DFT results

r²SCAN run on LaCuW₂O₈ (P-1) finished: lanthanum 5d occupation number per atom = 1.0, La 5d-band center vs. VBM (occupied states) = -5.30 eV, lanthanum 4f occupation number per atom = 0.2, La 4f-band center vs. VBM (occupied states) = -4.22 eV, copper 3d occupation number per atom = 9.7, Cu 3d-band center vs. VBM (occupied states) = -0.85 eV
r²SCAN+rVV10 run on Pd₄InSb₁₂ (Im-3) finished: palladium 4d occupation number per atom = 9.2, centroid of the occupied Pd 4d PDOS (EF = 0) = -4.09 eV, indium 5s occupation number per atom = 1.8, centroid of the occupied In 5s PDOS (EF = 0) = -4.43 eV, indium 5p occupation number per atom = 1.3, antimony 5s occupation number per atom = 1.7
r²SCAN+U run on Mg₃MnO₄ (Pmmm) finished: manganese 3d occupation number per atom = 5.2, Mn 3d-band center vs. VBM (occupied states) = -2.60 eV, oxygen 2p occupation number per atom = 5.5, O 2p-band center vs. VBM (occupied states) = -3.90 eV
r²SCAN run on YbFeNiGe₂ (I-4m2) finished: nickel 3d occupation number per atom = 8.9, centroid of the occupied Ni 3d PDOS (EF = 0) = -1.98 eV, germanium 4s occupation number per atom = 1.3, centroid of the occupied Ge 4s PDOS (EF = 0) = -9.27 eV, germanium 4p occupation number per atom = 3.1, centroid of the occupied Ge 4p PDOS (EF = 0) = -3.36 eV
r²SCAN run on Ag₂Se (Cmcm) finished: silver 4d occupation number per atom = 9.9, centroid of the occupied Ag 4d PDOS (EF = 0) = -4.23 eV, selenium 4p occupation number per atom = 4.8, centroid of the occupied Se 4p PDOS (EF = 0) = -3.12 eV
r²SCAN+rVV10 run on BaAgSb2 (P4/nmm) finished: antimony 5p occupation number per atom = 4.0, centroid of the occupied Sb 5p PDOS (EF = 0) = -1.96 eV
r²SCAN run on Ti₂Rh₃ (I4/mmm) finished: titanium 3d occupation number per atom = 2.7, centroid of the occupied Ti 3d PDOS (EF = 0) = -2.83 eV, rhodium 4d occupation number per atom = 8.3, centroid of the occupied Rh 4d PDOS (EF = 0) = -3.05 eV
r²SCAN run on LaZnIn2 (Cmcm) finished: lanthanum 5d occupation number per atom = 2.3, centroid of the occupied La 5d PDOS (EF = 0) = -2.20 eV, lanthanum 4f occupation number per atom = 0.1, centroid of the occupied La 4f PDOS (EF = 0) = -1.50 eV, zinc 3d occupation number per atom = 9.9, centroid of the occupied Zn 3d PDOS (EF = 0) = -7.80 eV